Relaxed structures from a DFT study of Si on Ga's site near the interface of amorphous SiO2 on amorphous InGaZnO4

They can include metastable forms and reference structures, such as a clean host or a free molecule. Learned potentials proposed many of the starting structures, and made any amorphous part.

A periodic cell (Ga39In40O300Si71Zn40, charge +1), relaxed in HSE06:
490
Lattice="11 11 0 -11 11 0 0 0 26.3236" pbc="T T T"
O -4.124 4.562 0.002
O -6.236 10.321 0.02
O 4.775 10.323 0.02
Si -1.689 10.077 0.102
Si 9.33 10.095 0.081
O -3.382 9.963 0.182
O 7.64 9.969 0.178
O -1.25 11.546 0.431
O 9.767 11.567 0.394
O -4.286 12.905 0.432
O 6.724 12.904 0.411
O 1.564 7.501 0.523
O 1.56 18.5 0.524
Zn -2.153 2.163 0.581
Zn 0.431 5.821 0.605
Zn -2.149 13.156 0.581
O -6.347 14.772 0.567
O 4.65 14.761 0.562
Zn 0.437 16.816 0.592
O 2.174 2.502 0.728
Ga -4.722 11.16 0.724
Ga 6.291 11.162 0.716
O 2.174 13.514 0.725
O -8.854 10.45 0.832
O 2.155 10.455 0.822
In -5.62 5.803 0.901
In 5.402 5.809 0.918
O -1.482 6.063 1.004
O -1.47 17.07 0.996
O -4.388 7.476 1.118
O 6.652 7.47 1.125
O -1.012 9.039 1.179
O -0.98 20.072 1.165
In -2.426 7.614 1.854
Ga 0.948 8.715 1.919
In -2.37 18.637 1.862
Ga 0.942 19.742 1.908
Zn 3.005 3.88 1.962
Zn 3 14.88 1.984
O -1.931 3.215 2.181
O 1.067 4.74 2.196
In -9.068 12.014 2.212
In 1.918 12.015 2.194
O -1.948 14.24 2.168
O 1.05 15.742 2.196
O -4.945 10.793 2.492
O 6.072 10.789 2.481
O 4.313 5.426 2.674
Zn -6.363 9.388 2.745
Zn 4.638 9.392 2.727
O 4.328 16.412 2.676
O -8.257 8.466 2.841
Ga -0.296 3.614 2.857
O 2.744 8.46 2.851
Ga -0.31 14.614 2.86
O 0.045 7.475 3.11
O 0.756 10.249 3.122
O -10.228 10.27 3.149
O -0.008 18.513 3.095
O 6.008 13.843 3.199
O -5.027 13.867 3.237
O 0.479 2.026 3.328
O 0.437 13.004 3.291
O -7.476 10.937 3.387
O 3.528 10.939 3.353
O -7.827 13.53 3.425
Zn -3.161 13.51 3.429
O 3.126 13.53 3.443
Zn 7.873 13.497 3.475
O -2.838 8.551 3.653
O 8.176 8.559 3.657
Zn 3.679 7.005 3.775
Zn 7.447 10.323 3.848
Ga -5.508 15.528 3.829
Ga 5.558 15.514 3.798
Zn 3.682 17.992 3.761
O -3.988 5.627 3.949
Zn 0.846 5.885 3.932
Zn -3.574 10.311 3.861
Zn 0.807 16.92 3.895
In -5.953 12.202 4.043
In 5.051 12.205 4.018
O -4.046 16.611 3.998
Ga -8.738 9.823 4.156
Ga 2.253 9.853 4.151
O -2.461 11.877 4.236
O -5.856 8.23 4.302
O 5.15 8.231 4.278
O 8.589 11.857 4.264
O -0.648 4.546 4.478
O -0.652 15.53 4.494
In -0.366 11.624 4.629
In -0.322 0.645 4.674
In -1.032 8.167 4.741
In -1.033 19.189 4.781
Zn -4.152 7.409 4.881
Zn 6.856 7.417 4.869
O 2.423 17.146 4.937
O 2.519 6.004 4.969
Ga 2.565 13.195 5.176
Ga -8.41 13.255 5.158
O -4.812 10.905 5.295
O 6.201 10.904 5.268
In -2.586 4.942 5.378
O 1.736 11.548 5.391
In -2.598 15.937 5.378
O 4.611 4.654 5.495
O -9.24 11.639 5.465
O 4.759 15.569 5.458
O -3.767 14.192 5.628
O 7.312 14.167 5.597
O -8.386 9.043 5.735
O 2.599 8.992 5.7
O -0.556 9.864 5.71
O -0.485 20.875 5.739
O -2.375 6.955 5.832
O -2.386 17.952 5.826
O -6.723 12.928 5.943
O 4.258 12.863 5.906
O 1.906 3.779 6.011
Zn -5.933 9.335 6.007
Zn 5.111 9.338 5.968
O 0.216 7.007 6.065
O 0.198 18.033 6.103
O -0.843 1.919 6.308
Zn -0.094 3.711 6.284
Si 3.118 4.97 6.26
O -0.876 12.868 6.281
O 1.874 14.559 6.252
Zn -0.121 14.665 6.31
Ga 3.147 15.985 6.283
In -3.079 12.277 6.35
In 7.957 12.257 6.367
Ga 1.891 18.55 6.537
Ga 1.877 7.544 6.555
Ga 5.652 14.526 6.742
Ga -5.423 14.513 6.754
O 6.242 7.936 6.952
O -4.751 7.974 6.983
In 2.024 10.488 7.245
O -1.516 4.795 7.282
O 2.936 6.243 7.332
In -8.97 10.533 7.287
O -1.562 15.781 7.28
O 2.996 17.388 7.447
Ga -1.008 6.654 7.459
O 4.254 10.141 7.541
O 8.144 10.531 7.522
Ga -0.99 17.631 7.494
O 3.78 4.011 7.635
Zn -1.012 9.884 7.593
O -6.773 10.176 7.583
O -2.896 10.585 7.569
O 6.144 12.843 7.596
Zn -0.964 20.869 7.625
O -4.397 4.915 7.673
Ga -6.469 11.975 7.737
Ga 4.522 11.965 7.653
O -4.883 12.881 7.663
O -4.466 15.868 7.721
Ga 7.532 8.826 7.905
Ga -3.478 8.872 7.947
O 4.003 14.897 7.903
O -1.772 8.159 8.236
O 1.67 8.595 8.18
O 2.756 12.259 8.176
O 1.593 19.645 8.2
Zn -0.573 1.724 8.319
Zn 5.606 6.523 8.29
O -8.204 12.336 8.334
Zn -0.585 12.66 8.305
O -1.765 19.14 8.251
Zn -5.3 6.625 8.39
O -10.661 11.026 8.446
O 0.337 10.955 8.432
O -2.47 13.201 8.391
O 8.521 13.238 8.433
Ga 2.412 14.021 8.464
Ga 2.513 3.12 8.632
Ga -3.031 4.026 8.6
Ga -3.024 14.998 8.594
O 0.577 14.26 8.743
O 0.666 3.322 8.762
O 0.354 6.218 8.759
O 0.364 17.163 8.77
In 2.259 6.984 9.434
O 4.399 7.555 9.439
Ga -4.06 12.386 9.382
Ga 6.836 12.46 9.373
In 2.292 17.966 9.4
O -6.643 7.63 9.499
Ga -0.222 4.732 9.627
O 6.847 9.026 9.622
O 5.057 11.671 9.645
O -4.13 9.058 9.669
In 4.762 9.566 9.678
O -5.895 11.668 9.708
Ga -0.222 15.686 9.651
In -6.217 9.592 9.793
Zn 4.845 15.086 9.828
O -2.056 4.92 9.906
O 6.637 14.28 9.915
O -2.06 15.916 9.906
Zn 0.935 9.67 10.005
O -4.171 14.186 9.98
Zn 0.922 20.625 9.98
O 3.144 14 10.255
O -4.725 6.086 10.432
O -7.659 14.114 10.354
Zn -5.823 14.892 10.643
O 3.478 16.552 10.565
O -4.852 16.797 10.639
O 3.266 5.718 10.728
O 2.891 10.098 10.707
O -8.138 10.116 10.757
O 10.298 10.329 10.822
O 7.668 11.697 10.817
In 8.339 9.673 10.895
O -0.682 10.33 10.858
O -3.271 11.641 10.866
In -7.86 12.12 10.95
In -2.613 9.595 10.982
In 3.19 12.096 10.991
O 1.358 8.04 11.127
O 1.388 18.985 11.095
Ga -3.074 5.839 11.213
O 0.474 4.979 11.321
Ga -6.229 6.708 11.321
Ga 4.707 6.712 11.35
O 0.533 15.964 11.316
Ga -3.086 16.743 11.266
O -1.248 2.498 11.408
O -1.179 13.487 11.439
Zn 2.369 15.261 11.517
Zn 2.298 4.296 11.567
O -2.054 7.296 11.684
O -2.073 18.207 11.687
Ga -0.418 0.892 11.8
In 7.729 13.634 11.794
O 1.281 1.614 11.909
Ga -0.389 11.867 11.858
In -3.189 13.544 11.868
O -6.241 8.474 12.048
O 1.316 12.544 11.985
O 4.746 8.46 12.056
O 5.724 13.481 12.343
O -5.319 13.572 12.251
In 0.133 17.889 12.341
In 0.151 6.905 12.381
Zn -0.507 3.846 12.602
O -3.38 4.616 12.562
Zn -0.41 14.831 12.626
O -3.326 15.534 12.641
In -8.306 8.902 12.729
In 2.698 8.9 12.749
O 7.574 9.465 12.808
O -3.415 9.462 12.902
O -7.405 12.199 13.026
O 4.571 5.64 13.108
O 3.63 12.1 13.062
O 4.573 16.688 13.068
O 2.204 6.849 13.417
O -1.063 11.025 13.423
O 9.938 11.046 13.377
O 2.458 15.155 13.449
O 2.205 17.848 13.382
O 2.421 4.162 13.491
Ga -5.241 9.187 13.522
Ga 5.761 9.183 13.529
O -5.08 11.173 13.543
Si 5.133 12.522 13.539
Si -5.887 12.58 13.464
Zn -2.49 18.88 13.529
Zn -2.487 7.857 13.594
O -0.761 5.5 13.662
O -0.594 8.371 13.719
O -9.63 10.14 13.735
O 5.947 11.117 13.664
Zn 7.923 11.187 13.741
O -0.732 16.493 13.661
O -0.596 19.388 13.652
O 1.377 10.118 13.769
Si 3.117 5.596 13.924
Zn -3.096 11.158 13.853
In 5.977 15.209 13.886
Si 3.124 16.603 13.892
In 1.882 2.055 13.97
In 1.93 13.032 13.989
O -2.76 13.056 14.033
O 8.226 13.088 13.997
In -4.954 15.264 13.975
O -0.151 2.675 14.112
O -0.125 13.667 14.146
Si -0.166 20.876 14.116
Si -0.156 9.864 14.161
O -4.374 7.732 14.425
O 6.672 7.767 14.427
O -6.905 9.237 14.493
O 4.097 9.207 14.515
O -5.795 13.552 14.719
O 5.126 13.532 14.768
Si -1.53 2.532 14.961
Si -1.508 13.534 14.982
Si -1.233 5.439 15.207
Si -1.224 16.445 15.198
O -2.346 6.627 15.414
O -2.319 17.646 15.418
O -1.896 4.007 15.532
O -4.629 5.271 15.527
O 3.429 5.635 15.506
O -1.904 15.016 15.519
O 3.423 16.622 15.479
Si -3.998 6.704 15.633
O -4.618 16.342 15.604
O -0.628 10.017 15.72
Si -3.958 17.766 15.664
O -0.658 21.01 15.671
O -8.861 12.985 15.934
O 2.117 12.98 15.959
Si -6.918 9.698 16.064
Si 4.071 9.677 16.084
O 0.044 16.667 16.148
O -1.263 1.528 16.191
O 0.039 5.674 16.152
O -5.597 10.615 16.233
O -1.253 12.544 16.226
O 5.39 10.586 16.285
O -3.096 10.79 16.441
O -8.234 10.501 16.505
O 2.758 10.495 16.512
O 7.898 10.772 16.482
Si 9.506 10.994 16.64
Si -1.485 11.006 16.661
Si 3.609 5.118 17.032
Si 3.593 16.11 17.012
O -4.324 7.36 17.066
O 6.692 7.444 17.08
O 4.242 8.44 17.092
O -6.725 8.465 17.07
Si -8.517 11.991 17.121
Si 2.473 11.979 17.137
O -6.598 14.732 17.065
O 4.396 14.734 17.073
Si -4.485 11.193 17.231
Si 6.511 11.183 17.257
O -4.685 12.787 17.405
O 6.304 12.778 17.408
O 2.11 4.964 17.646
Si 0.589 5.508 17.65
O 2.098 15.946 17.631
Si 0.584 16.501 17.646
Si -5.722 7.49 17.872
Si 5.284 7.502 17.888
Si -6.038 13.523 17.949
Si 4.954 13.519 17.947
O 4.492 6.105 17.969
O -7.206 12.409 17.995
O 3.78 12.41 18.01
O 4.446 17.119 17.953
O 9.949 10.748 18.161
O -1.09 10.756 18.193
O -9.723 11.931 18.19
O 1.262 11.9 18.203
O 0.558 6.993 18.296
O 0.562 17.989 18.288
O -0.39 4.533 18.498
O -0.402 15.536 18.497
O -4.537 10.517 18.697
O 6.46 10.531 18.736
Si -0.062 0.7 19.029
Si -0.075 11.695 19.05
O -0.904 2.057 19.277
O -5.259 8.075 19.318
O 5.734 8.08 19.339
O -0.907 13.059 19.289
O -5.659 14.082 19.425
O 5.341 14.08 19.422
O 2.592 8.102 19.613
O 2.595 19.11 19.594
Si 1.149 7.376 19.735
Si 1.156 18.377 19.723
Si -0.647 3.563 19.763
Si -0.654 14.568 19.765
Si -5.133 9.603 19.883
Si 5.861 9.606 19.908
O -6.658 9.96 20.31
O 4.335 9.958 20.336
O -10.703 11.02 20.438
O 3.121 3.999 20.463
O 0.163 8.388 20.515
O 0.283 11.019 20.461
O 3.119 14.988 20.465
O 0.169 19.388 20.504
O 1.342 6.02 20.577
O 1.36 17.024 20.567
O 0.657 3.508 20.701
O -1.883 4.092 20.689
O 0.651 14.518 20.699
Si -6.298 14.841 20.681
Si 4.702 14.837 20.677
O -1.891 15.095 20.691
O 5.263 5.351 20.873
Si -7.668 8.827 20.851
Si 3.328 8.82 20.87
O 5.255 16.352 20.864
Si 1.772 4.57 21.11
Si 1.774 15.572 21.104
O -4.276 9.788 21.23
Si 0.61 9.716 21.339
O 6.721 9.782 21.253
Si 0.617 20.721 21.322
O -6.946 7.662 21.729
O 4.05 7.654 21.747
O -8.814 9.58 21.703
O 2.179 9.574 21.719
O -6.026 14.001 22.032
O 4.981 14.003 22.029
Si -5.992 6.404 22.063
Si 5.013 6.401 22.074
Si -2.172 3.963 22.273
Si -2.176 14.963 22.276
O -4.528 6.952 22.423
O 6.475 6.954 22.431
O -3.453 14.027 22.544
O 7.555 14.021 22.539
O 1.915 4.725 22.704
O -0.172 9.812 22.727
O 1.907 15.726 22.699
O -0.17 20.82 22.706
O -2.105 8.034 22.845
Si -4.242 10.362 22.762
Si 6.76 10.364 22.779
O -2.1 19.037 22.839
O -4.917 11.826 22.874
O 6.083 11.828 22.889
O -0.836 3.441 23.012
O -2.465 5.409 22.998
Si -4.882 13.422 23.003
Si 6.123 13.425 23.001
O -0.842 14.431 23.011
O -2.46 16.41 23
O -2.664 10.597 23.081
O 8.341 10.602 23.088
Si -3.15 6.875 23.213
Si -3.142 17.877 23.214
O 4.368 5.564 23.332
O 4.357 16.575 23.323
Si -1.568 9.468 23.408
Si 9.439 9.471 23.398
O -4.901 9.359 23.819
O 6.107 9.361 23.838
Si 2.921 5.067 23.902
Si 2.913 16.072 23.895
O -5.212 13.873 24.528
O 5.793 13.891 24.521
Si -0.434 3.469 24.582
Si -0.433 14.461 24.579
O 2.371 6.353 24.736
O 2.353 17.357 24.726
O 0.73 2.384 24.84
O 2.968 3.705 24.796
O -3.424 6.915 24.822
O 0.735 13.379 24.837
O 2.966 14.712 24.79
O -3.41 17.916 24.823
O -1.317 9.418 24.994
O -1.299 20.417 24.982
O -8.176 9.099 25.08
O 2.84 9.097 25.081
O -8.03 11.929 25.117
O 2.984 11.936 25.116
O -0.115 4.957 25.186
O -0.115 15.951 25.179
O -1.869 3.201 25.327
O -1.865 14.193 25.329
Si 2.242 2.378 25.432
Si 2.248 13.383 25.43
In -2.302 5.282 25.644
In -4.825 8.457 25.61
In 6.196 8.452 25.625
In -2.297 16.279 25.647
Si 2.761 7.588 25.71
Si 2.747 18.588 25.702
Si -7.841 10.49 25.89
Si 3.171 10.493 25.886
Si -5.048 14.219 26.096
Si 5.956 14.22 26.092
O -6.699 7.286 26.168
O 4.314 7.29 26.188
O -4.122 15.559 26.319
